a V_O–N complex near the a-SiO2/β-Ga2O3(-201) interface (1.0 Å into the β-Ga2O3 from interface 1) was studied in DFT-HSE06 (remark: one site in one model; the passivant doesn't stay bonded at the defect; includes a wider rearrangement of the stack; this method missed its lab check), where its transition level above valence band of β-Ga2O3 (+5/+4) equals 1.20 eV and its transition level above valence band of β-Ga2O3 (+4/-1) equals 1.88 eV.
A Ti atom occupying a Hf lattice site paired with a Li interstitial defect (Ti_Hf–Li_i) in monoclinic hafnium(IV) oxide (charge -1, spin 1, about C1 symmetry, nucleus: O with 1 Li at 2.14 Å, 3 Hf at 2.16 to 2.22 Å and 1 Ti at 2.29 Å, 2.29 Å from the atom with the most spin) was studied in r2SCAN on HSE06 geometries (remark: in a test radical the isotropic part was over 25% off the all-electron value), where its isotropic ¹⁷O hyperfine coupling a equals -0.84 MHz and its axial ¹⁷O hyperfine coupling b (A∥ = a + 2b) equals -0.82 MHz.
CH3CH2I adsorbed on the (110) face of molybdenum already covered with 2.3 cyclopentadienyl ligands per square nanometer (1.75 nm² cell) was studied in RPBE//rev-vdW-DF2 (remark: the same calculation in rev-vdW-DF2 missed its lab check on clean surfaces), where its adsorption energy (negative if bound) equals -0.21 eV.
Within rev-vdW-DF2, Al(C2H5)2Cl on Al/Cu-terminated θ-CuAl2(101) is found to have a zero-point energy change on adsorption of -0.01 eV, a net Bader charge on the adsorbate of -0.25 e, a work function change on adsorption (one adsorbate per 1.41 nm²) of -0.02 eV and a highest harmonic wavenumber of the adsorbate of 2973 cm-1.
Within LAK on r2SCAN+rVV10 geometries, 2H-MoS2 (P63/mmc) substitutionally doped with vanadium to 5.8×10²⁰ cm⁻³ (3.12% of the molybdenum sites) (bulk layered crystal, periodic array of neutral dopants, at the undoped r2SCAN+rVV10 lattice, no spin-orbit coupling) (remark: not checked against measurements) is found to have a number of free holes per dopant of 1.
A C atom (in C9H9O3Ru; bonded to 2 H, C and Ru; C-C 1.43 Å, C-Ru 2.18 Å) of the adsorbed product of the step Ru(dmbd)(CO)3 → C9H9O3Ru* + H* (Ru(dmbd)(CO)3 dissociates at a C-H bond of one of the diene's methyls; dmbd = 2,3-dimethylbutadiene) on Pt(111) with one fcc-bound O atom per four top-layer Pt atoms (2×2 periodicity) (coverage 0.94 per nm²) was studied in RPBE ΔSCF on r2SCAN+rVV10 geometries (remark: its lab check passed, but had no case like this; the program warned about the relaxation's electronic state; the product may have lower forms), where its core-level C 1s binding energy (from the Fermi level, calibrated to one measured line) equals 283.82 eV.
Within HSE06 on r2SCAN geometries, an interstitial metal atom, Ta, in organosilicate low-k dielectric (SiCOH) with [CH3]/[Si] = 2/3 (mean over cells' lowest sites) (remark: not checked against measurements; the glass is a bond-switching model) is found to have a transition level above valence band (+2/+1) of 2.31 eV and a transition level above valence band (+1/0) of 4.02 eV.
the S-for-N substitution at a threefold N bonded to three Ga, close to the interface between SiO2 and the polar faces of Al0.25Ga0.75N (1.1 Å into the Al0.25Ga0.75N from interface 2, the N face, (000-1), of Al0.25Ga0.75N against SiO2) was studied in DFT-HSE06 (remark: one site in one model), where its net spin moment (charge state +1) equals 1 μB, its length of the S atom's shortest bond, to Ga (charge state +1) equals 2.223 Å, its intrinsic atomic orbital (IAO) charge of the S atom (charge state +1) equals -0.14 e and its largest Hirshfeld spin of one atom, on O (charge state +1) equals 0.75 μB.
the cleavage of AlHI2* into AlI2* and H* on Al/Cu-terminated η2-CuAl(001) (setting with b shortest and a longest) was studied in harmonic transition-state theory on rev-vdW-DF2 (remark: this method missed its lab check on barriers), where its log10 of the forward rate constant in s⁻¹ (200 °C) equals 7.7, its log10 of the forward rate constant in s⁻¹ (300 °C) equals 8.7, its log10 of the forward rate constant in s⁻¹ (400 °C) equals 9.4, its log10 of the backward rate constant in s⁻¹ (300 °C, per site at unit coverages) equals 9.2 and its log10 of the reaction probability per collision from the gas (300 °C) equals 0.0.
Within r2SCAN+rVV10//rev-vdW-DF2, the reaction Ru(EtCp)2* → Ru(cyclo[C(CHCH3)CHCHCHCH])(EtCp)* + H* on Al-terminated RuAl(100) precovered with 1.9 CH3CH(CH2)CH3 per nm² (1.61 nm² cell) (remark: the same calculation in rev-vdW-DF2 missed its lab check on clean surfaces' barriers) is found to have an activation barrier from the adsorbed reactant of 1.28 eV and an energy of the transition state less that on the clean surface, both relative to the gas of -0.33 eV.
The reaction O-Ta(NMe2)2(OH)2* + H2O → O-Ta(NMe2)(OH)3* + HNMe2 (co-reactant's ligand exchange; following O-H* + Ta(NMe2)5 → O-Ta(NMe2)4* + HNMe2 and then O-Ta(NMe2)4* + H2O → O-Ta(NMe2)3(OH)* + HNMe2 and then O-Ta(NMe2)3(OH)* + H2O → O-Ta(NMe2)2(OH)2* + HNMe2; the grafted Ta is bonded to one O and one OH of the surface) on α-cristobalite SiO2(101) with 4.9 single silanols per nm² (1.63 nm² cell) was studied in HSE06-D3(BJ)//r2SCAN+rVV10, where its calculated gap of the thin slab with its surface states (before the step) equals 4.58 eV, its highest occupied level of the slab (before the step, relative to vacuum) equals -6.19 eV, its lowest unoccupied level of the slab (before the step, relative to vacuum) equals -1.60 eV, its calculated gap of the thin slab with its surface states (at the transition state) equals 4.21 eV, its calculated gap of the thin slab with its surface states (after the step, with any gaseous product gone) equals 4.55 eV and its highest occupied level of the slab (after the step, with any gaseous product gone, relative to vacuum) equals -6.45 eV.
Within PBEsol (partly with r2SCAN force constants) + T-matrix and Boltzmann transport, a K atom occupying an In lattice site (K_In) in rhombohedral IGZO (R3m) (ordered model, charge -2, no free-carrier scattering, averaged over directions) (remark: the same calculation in r2SCAN missed its lab check on dopants that give free carriers; the defect's scattering is probably a little low; the real, disordered material conducts heat much less well) is found to have a lattice thermal conductivity at 300 K (1e17 defects/cm³) of 22.7 W/(m K), a lattice thermal conductivity at 300 K (1e18 defects/cm³) of 22.7 W/(m K), a lattice thermal conductivity at 300 K (1e19 defects/cm³) of 22.3 W/(m K), a lattice thermal conductivity at 300 K (1e20 defects/cm³) of 19.7 W/(m K) and a lattice thermal conductivity at 300 K (1e21 defects/cm³) of 11.6 W/(m K).
Within r2SCAN ΔSCF on r2SCAN+rVV10 geometries, a surface Ru atom (bonded to 9 Ru, and to O of the adsorbate; 1.2 Å below the adsorbate-free surface's top heavy atom) beside intact adsorbed SiMe3(OH) on Ru(0001), with a quarter layer of O in hcp hollows (2×2) (coverage 0.99 per nm²) (remark: its lab check passed, but had no case like this) is found to have a core-level Ru 3d5/2 binding energy (from the Fermi level, calibrated to one measured line) of 279.70 eV, a core-level Ru 3d5/2 binding-energy shift (relative to the substrate's own line) of -0.30 eV, an initial-state part of the Ru 3d5/2 shift (relative to the substrate's own line) of -0.25 eV and a final-state (screening) part of the Ru 3d5/2 shift (relative to the substrate's own line) of -0.05 eV.
A Ti atom occupying a Hf lattice site paired with a H interstitial defect (Ti_Hf–H_i) in ordered Hf0.5Zr0.5O2 (Pc) (polar orthorhombic phase, Hf and Zr in alternate (001) planes, charge -3, spin 1, about C1 symmetry, nucleus: Zr with 7 O at 2.07 to 2.34 Å, 3.4 Å from the atom with the most spin) was studied in DFT-HSE06 (remark: hardly checked against measurements for such a metal; the isotropic part is numerically unsure by about 3 MHz; the isotropic part lacks core polarization), where its isotropic ⁹¹Zr hyperfine coupling a equals 1.02 MHz.
The reaction Sn* + 4 F* + H2O(g) → Sn vacancy + SnF3(OH)(g) + HF(g) at a top Sn atom (originally bonded to 6 F) on SnF4 (001) surface (1.65 nm² cell) was studied in rev-vdW-DF2//r2SCAN+rVV10 (remark: r2SCAN+rVV10 missed its lab check on which materials etch), where its overall reaction energy per atom removed equals 3.47 eV.
Within HISS, a vacant arsenic site near the boundary between the Al2O3 overlayer and gallium-terminated GaAs(001) (1.7 Å into the GaAs from interface 1, the upper cation-terminated (001) face of GaAs against Al2O3, at a site bonded to 4 Ga) (remark: one site in one model; one charge is only metastable; the defect moves or rebonds away from this site; includes a wider rearrangement of the stack; not converged with the cell's size; the same calculation in HSE06 missed its lab check) is found to have a transition level above valence band of GaAs (+3/+2) of -0.42 eV and a transition level above valence band of GaAs (-1/-2) of 1.76 eV.
Within DFT-r2SCAN, diffusion of the pair of substitutional Al and a vacancy on Ti sites along the Σ11 (113)[1-10] symmetric tilt grain boundary in rock-salt TiN (remark: not checked against measurements; not relaxed in its magnetic state) is found to have a migration barrier (along [1-10]) of 2.46 eV, a migration barrier in the easiest direction minus the bulk's of -1.35 eV and a migration barrier in the easiest direction minus the bulk's, plus the segregation energy of -2.21 eV.
Within DFT-r2SCAN, an O atom occupying a S lattice site paired with a Se atom occupying a S lattice site (O_S–Se_S) in 2H-moly disulfide (2H polytype, at the measured lattice, charge 0, C1 symmetry, local vibrational mode: the 3rd highest of 4) (remark: may lie within the host's longitudinal optical band) is found to have a harmonic wavenumber of 485 cm-1.
Within RPBE on rescaled r2SCAN geometries, a Br interstitial defect (Br_i) in tetragonal Ru2Al3 (I4/mmm) (under 1 bar each of HBr and H2, if no compound forms) (remark: not checked against measurements; the small cell strains the interstitial, raising its energy) is found to have a log10 of the solubility in Br atoms per host atom (100 °C) of -96.6, a log10 of the solubility in Br atoms per host atom (400 °C) of -56.2 and a log10 of the solubility in Br atoms per host atom (800 °C) of -37.4.
An O atom (bonded to 4 In at 2.17 to 2.53 Å) in amorphous oxide of In and Ga in the atomic ratio 3:1 (defect-free, quenched sample 6) was studied in DFT-r2SCAN (remark: such values missed their lab check; a learned potential made the glass), where its quadrupole coupling C_Q of ¹⁷O equals 3.39 MHz and its field-gradient asymmetry η equals 0.62.
A substitutional Au atom paired with a C interstitial defect (Au_Si–C_i) in diamond cubic elemental silicon (Fd-3m) (net spin 2 μB at charge +1 and 1 μB at charge 0) was studied in DD-r2SCAN (remark: the same atoms are lower as another defect; the spin is unsure; such values missed their lab check), where its relaxation energy (charge +1, from the geometry of charge 0) equals 0.09 eV, its Huang Rhys factor (charge +1, from the geometry of charge 0) equals 4.6, its effective phonon energy (charge +1, along the +1/0 configuration coordinate) equals 20 meV, its relaxation energy (charge 0, from the geometry of charge +1) equals 0.06 eV, its Huang Rhys factor (charge 0, from the geometry of charge +1) equals 3.0 and its effective phonon energy (charge 0, along the +1/0 configuration coordinate) equals 21 meV.
A C atom (bonded to H, O and 2 C) of intact adsorbed AlMe2(OiPr) on TaN(100) (cubic, clean, distorted) (coverage 0.65 per nm²) was studied in PBEsol ΔSCF on r2SCAN+rVV10 geometries (remark: its lab check passed, but had no case like this; the thin slab distorts; the surface is metastable, as it has a lower form; the slab is probably too thin, so it may be 0.4 eV off; the hole is probably overscreened in this small cell), where its core-level C 1s binding energy (from the Fermi level, calibrated to one measured line) equals 287.26 eV.
Al on Y's site next to Al on Y's site in cubic Y2O3 (Ia-3) (charge -1, spin 1/2, on the Y site with 6 O at a mean 2.28 Å and the Y site with 6 O at a mean 2.28 Å, about C1 symmetry, nucleus: O with 4 Y at 2.23 to 2.35 Å, 4.47 Å from the atom with the most spin) was studied in DFT-HSE06, where its isotropic ¹⁷O hyperfine coupling a equals -15.3 MHz, its axial ¹⁷O hyperfine coupling b (A∥ = a + 2b) equals -3.59 MHz, its quadrupole coupling eQVzz/h of ¹⁷O equals -1.05 MHz, its field-gradient asymmetry η equals 0.89, its net spin on the atom (in its Voronoi cell) equals 0.066 electrons and its net s spin on the atom (in its PAW sphere) equals 0.002 electrons.
Al(CH3)2Cl* dissociation to Al(CH3)Cl* + CH3* on Ir-precovered IrAl(110) (Al/Ir termination, 15.6 Ir adatoms nm⁻²) (1.02 nm² cell) was studied in rev-vdW-DF2 (remark: further bonds break past the saddle), where its Al-C distance in the transition state (breaking bond) equals 2.93 Å, its magnitude of the transition state's imaginary frequency (rigid slab) equals 47 cm-1, its net Bader charge on the adsorbate in the transition state equals 0.79 e and its zero-point correction to the forward barrier equals 0.00 eV.
O-precovered Rh(211) (5.6 O per nm²) with adsorbed CCHCH2CCCHCHC (1.07 nm² cell) was studied in optB88-vdW//rev-vdW-DF2 (remark: the same calculation in rev-vdW-DF2 missed its lab check on clean surfaces; the surface itself rearranges; the layer rearranges into a higher form than its reference, and a lower one may exist; the search may have missed a lower arrangement of the layer), where its formation energy (against CH4(g) and H2(g)) equals 8.93 eV and its change in adsorption energy from the clean surface (positive if weaker) equals 1.40 eV.
Within DFT-r2SCAN, TaAl3 (I4/mmm) (D022 structure, under a constant hydrostatic pressure of 8 GPa, in tension along [001], other stresses relaxed, stress and strain counted from the hydrostatic state) (remark: past the first instability in r2SCAN) is found to have a transverse strain (perpendicular to the load and to [100], at 17.5% tensile strain) of -1.8 %, a transverse strain (perpendicular to the load and to [100], at 20% tensile strain) of -2.0 %, a transverse strain (perpendicular to the load and to [100], at 22.5% tensile strain) of -2.2 %, a transverse strain (perpendicular to the load and to [100], at 25% tensile strain) of -2.3 %, a transverse strain (perpendicular to the load and to [100], at 27.5% tensile strain) of -2.5 % and a transverse strain (perpendicular to the load and to [100], at 30% tensile strain) of -2.6 %.
Within harmonic transition-state theory on rev-vdW-DF2, HI* dissociation into H* and I* on F-covered Ir(111) (13.6 F atoms nm⁻²) (1.03 nm² cell) (remark: this method missed its lab check on clean surfaces' barriers; an adsorbed state may be short-lived) is found to have a log10 of the forward rate constant in s⁻¹ (200 °C) of 10.7, a log10 of the forward rate constant in s⁻¹ (300 °C) of 11.0 and a log10 of the forward rate constant in s⁻¹ (400 °C) of 11.3.
A B atom occupying a Mg lattice site (B_Mg) in rock-salt magnesium monoxide (net spin 0 μB at charge +1 and 1 μB at charge 0) was studied in DFT-r2SCAN (remark: such energies were too low in their lab check), where its vertical photoionization energy (electron release from charge 0) equals 2.89 eV and its vertical emission energy if radiative (hole capture at charge 0) equals 2.81 eV.
a Si dangling bond back-bonded to two O and one Ge near the SiO2/Ge(001) interface (1.1 Å into the amorphous SiO2 from interface 2) was studied in DFT-HSE06 (remark: one site in one model; one charge is only metastable; a nearby site is lower; a lower state of another sort isn't counted; this method missed its lab check; includes rebonding), where its mass-weighted displacement ΔQ between the charge states (+1/0) equals 12.0 amu^½ Å.
Within DFT-r2SCAN, interstitial O (O_i) diffusion in hexagonal molybdenum monophosphide (P-6m2) (at the highest saddle for diffusion in three dimensions, O next to 1 P and 1 Mo) is found to have a shortest O-P distance of 1.59 Å, a shortest O-Mo distance of 1.98 Å, a distance of O from the nearest ideal P site of 1.26 Å and a length of O's hop of 2.26 Å.
Within r2SCAN+rVV10, a free-standing (001) film of 6 cation layers cut from tetragonal (P42/nmc) ZrO2 (indexed on a 3.6 × 3.6 × 5.2 Å cell, with 1 × (O replaced by NH) on each face per 26 Å² cell) (remark: not checked against measurements; the bare film is only metastable; sensitive to the arrangement of H) is found to have a change in ionisation energy from the bare film (from the bulk band edge, mean of both faces) of -0.99 eV.
Within ωB97M-V/SMD//B3LYP-D4, the aqueous cleavage of the Si-H bond of Si(CH3)3-H (a cluster model of hydrogen-rich SiC or SiCO) by F⁻ (3 further explicit waters, etchant at 1 mol/L, associative path) (remark: this method missed its lab check) is found to have a gas-phase electronic part of the Gibbs energy barrier at 25 °C of 10.0 kJ/mol, a continuum solvation part of the Gibbs energy barrier at 25 °C of 42.9 kJ/mol, a zero-point part of the Gibbs energy barrier at 25 °C of -1.5 kJ/mol, a thermal enthalpy part of the Gibbs energy barrier at 25 °C of -2.2 kJ/mol and an entropic (-TΔS) part of the Gibbs energy barrier at 25 °C of 55.3 kJ/mol.